According to r²SCAN+rVV10, GaSbSi₂ (P3) has a ΔH_f of -0.03 eV atom⁻¹.

According to r²SCAN+rVV10, O₆SiSnZr (Pmna) has a mass density of 5.50 g/cm3, an energy above the lowest-energy combination of other phases of 46 meV per atom and a cohesive energy E_c of 6.41 eV atom⁻¹.